Q: What does HSE06 give for Cd5 Cu1 (P4/mmm) (remark: doubtful: it relaxed to a cell whose proportions differ from the given one's by over 8%)?
A: The cell volume per atom is 20 Å3/atom.

Q: What does PBEsol give for Mo1 Rh1 W6 (Cmmm)?
A: The cell volume per atom is 15 Å3/atom.